Computed values

At the BEEF-vdW level, LuNbO4 (space group F-43m) shows a Poisson's ratio (Hill) of 0.427, a polycrystalline P-wave velocity of 5.263 km s⁻¹, a vt (polycrystal) of 1.881 km s⁻¹ and a ΘD (elastic) of 201.1 K.
At the r2SCAN level, MgAuSb (space group F-43m) shows a Poisson's ratio (Hill) of 0.340, a polycrystalline P-wave velocity of 3.750 km s⁻¹, a vt (polycrystal) of 1.849 km s⁻¹ and a ΘD (elastic) of 218.6 K.
According to PBEsol, K2NaRhF6 (space group Fm-3m) has a Poisson's ratio (Hill) of 0.284, a polycrystalline P-wave velocity of 4.706 km s⁻¹, a vt (polycrystal) of 2.584 km s⁻¹ and a ΘD (elastic) of 351.5 K.
According to HSE06, Sc3ZnN (space group Pm-3m) has a Poisson's ratio (Hill) of 0.175, a polycrystalline P-wave velocity of 7.547 km s⁻¹, a vt (polycrystal) of 4.738 km s⁻¹ and a ΘD (elastic) of 604.6 K.
According to AM05, Ba2MgSeO6 (space group Fm-3m) has a Poisson's ratio (Hill) of 0.241, a polycrystalline P-wave velocity of 6.031 km s⁻¹, a vt (polycrystal) of 3.522 km s⁻¹ and a ΘD (elastic) of 500.4 K.
At the PBEsol level, TaWGe2 (space group Pm) shows a Poisson's ratio (Hill) of 0.362, a polycrystalline P-wave velocity of 4.497 km s⁻¹, a vt (polycrystal) of 2.093 km s⁻¹ and a ΘD (elastic) of 276.7 K.
At the r2SCAN level, CdLu3N (space group Pm-3m) shows a Poisson's ratio (Hill) of 0.188, a polycrystalline P-wave velocity of 4.390 km s⁻¹, a vt (polycrystal) of 2.720 km s⁻¹ and a ΘD (elastic) of 327.1 K.
At the PBEsol level, fluorite CdF2 (space group Fm-3m) shows a Poisson's ratio (Hill) of 0.368, a polycrystalline P-wave velocity of 4.857 km s⁻¹, a vt (polycrystal) of 2.218 km s⁻¹ and a ΘD (elastic) of 315.9 K. Experiment gives it a Poisson's ratio of 0.358 (fluorite, 295 K, Hill average of single-crystal constants, ultrasonic pulse), a longitudinal speed of sound of 4.829 km/s (fluorite, 295 K, Hill average of single-crystal constants, ultrasonic pulse), a transverse speed of sound of 2.26 km/s (fluorite, 295 K, Hill average of single-crystal constants, ultrasonic pulse) and a Debye temperature of 321.9 K (fluorite, 295 K, from elastic constants, Hill average of single-crystal constants, ultrasonic pulse).